Q: What does PET-OMat-S (machine-learned potential) give for β-molybdenum digermanide (ε_biax = -1% in the (001) plane)?
A: The lowest zone-center optical phonon frequency (negative if imaginary) is 181.2 cm-1.

Q: What does SevenNet-0+D3(BJ) (machine-learned potential) give for Li6LaYSb4 [P2/m]?
A: The lowest zone-center optical phonon frequency (negative if imaginary) is 46.84 cm-1.

Task: estimate the DFT (PBEsol) result for V4GeSn3 [Cm].
Answer: lowest zone-center optical phonon frequency (negative if imaginary) -41.45 cm-1

Q: What does rVV10 give for SnTiS2Se2 [P3m1] (+1% biaxial strain in (0001), no Poisson relaxation)?
A: The lowest zone-center optical phonon frequency (negative if imaginary) is -25.11 cm-1.

Q: What does MACE-MPA-0 (machine-learned potential) give for CuCo3 [P4/mmm]?
A: The lowest zone-center optical phonon frequency (negative if imaginary) is 134.8 cm-1.

Q: What does DFT (PBE) give for TlCuO [Cmcm] (remark: doubtful: it relaxed to a cell whose proportions differ from the given one's by over 8%)?
A: The lowest zone-center optical phonon frequency (negative if imaginary) is -113.1 cm-1.

Task: estimate the PET-OMAD-S (machine-learned potential) result for SbGaS2Te [Imm2].
Answer: lowest zone-center optical phonon frequency (negative if imaginary) -155.4 cm-1

Task: estimate the DFT (PBE) result for VZn2Al [P4/mmm] (ε_biax = -3% in the (100) plane).
Answer: lowest zone-center optical phonon frequency (negative if imaginary) 172.0 cm-1

Task: estimate the PET-OMAD-S (machine-learned potential) result for ScAl3C3 [P63/mmc] (+2.25% biaxial strain in (0001), no Poisson relaxation).
Answer: lowest zone-center optical phonon frequency (negative if imaginary) 50.14 cm-1

Q: What does DFT (PBEsol) give for Cd2SeTe [P-4m2]?
A: The lowest zone-center optical phonon frequency (negative if imaginary) is 37.42 cm-1.

Q: What does DFT (PBE) give for an atomically thin sheet of gallium monosulfide (GaS)?
A: The lowest zone-center optical phonon frequency (negative if imaginary) is 67.81 cm-1.

Task: estimate the MACE-MPA-0 (machine-learned potential) result for CsSr2AsCl2 [P-6m2] ([0001], [1-100] shear strain component = +1.5%).
Answer: lowest zone-center optical phonon frequency (negative if imaginary) 23.72 cm-1